[MACE-MPA-0 (machine-learned potential)] NbO12Sn2Ta3 in #1: ΔHf = -2.64 eV atom⁻¹
[DFT (r2SCAN)] alpha-PbO2-type germania: VRH shear modulus G = 148.7 GPa, polycrystalline Young's modulus (Hill) = 375.3 GPa, Voigt-Reuss-Hill Poisson ratio ν_VRH = 0.262, isotropic aggregate VP = 8.524 km s⁻¹, isotropic aggregate VS = 4.840 km s⁻¹, Debye temperature (elastic) = 766.7 K; vs experiment: GeO2 (amorphous): Poisson's ratio 0.214 (glass); GeO2 (amorphous, vitreous): Young's modulus 43.3 GPa (298 K); GeO2 (rutile structure, P42/mnm): shear modulus 150.8 GPa (298 K, isotropic average); GeO2 (rutile, P42/mnm): longitudinal speed of sound 8.56 km/s (293 K, Hill average of single-crystal elastic constants, ultrasonic pulse), transverse speed of sound 4.9 km/s (298 K); GeO2 (tetragonal, P42/mnm): Debye temperature 870 K
[DFT (r2SCAN)] HfO12Pd4Ti in #12 (remark: doubtful): orientationally averaged effective hole mass (harmonic average) = 1.329 m_0
[r²SCAN+rVV10] Co2InU2 in #127, Y atom occupying a U lattice site, 1 of 12 replaced: substitution energy = -1.22 eV
[DFT (PBEsol)] C6Ta5W in #12, N atom occupying a C lattice site (next to 4 Ta and 2 W), 1 of 18 replaced (remark: doubtful): substitution energy = -0.94 eV
[rev-vdW-DF2] Al12MoTiW2 in #25: DOS within ~0.4 eV of EF = 0.403 states/eV per atom
[DFT (PBEsol)] BaBi5 in #71 (remark: doubtful: it relaxed to a cell whose proportions differ from the given one's by over 8%; without LO-TO splitting): top zone-centre optical mode = 112 cm⁻¹
[DFT (PBEsol)] Fr2MgH4 in I4/mmm, neutral H interstitial, 35-atom cell (remark: doubtful: differences from other cells or methods may come from unequal k-meshes, smearings or other settings): maximum local spin moment = 0.591 μB
[DFT (PBEsol)] Co2AgCu2Al5 in Cm, (010) surface, 6.0 Å film: specific surface energy = 1.68 J/m^2
[HISS] KNaPdS2 in Cmc21, (010) surface, 11.0 Å film: calculated electronic band gap = 1.76 eV
[DFT-LDA] MgSe6Zn5 in #189 (remark: doubtful: it includes the strain energy of another functional's geometry): ΔHf = -0.57 eV atom⁻¹
[DFT (r2SCAN)] In3Pt2 in #164, Ag atom occupying a Pt lattice site, 16.7% Ag doping: DOS within ~0.4 eV of EF = 0.243 states/eV per atom
[DFT-LDA] AsCo2Te2 in #194: DOS within ~0.2 eV of EF = 0.530 states/eV per atom
[r²SCAN+D3(BJ)-ATM] Cl2PtTe, neutral Te antisite on the Pt site in a sheet, periodic cell with 32 atoms: ionization potential (IP) = 6.97 eV
[DFT (r2SCAN)] NiRh3 in #47, neutral Ni antisite on the Rh site (next to 2 Ni and 10 Rh), periodic cell with 32 atoms: mean outward displacement of first-shell atoms from the defect site = -0.020 Å, largest host-atom relaxation distance = 0.024 Å
[r²SCAN-L] ZrFe6P4 in P-6m2, neutral Fe vacancy (12-fold site), 33-atom cell: DOS within ~0.4 eV of EF = 0.748 states/eV per atom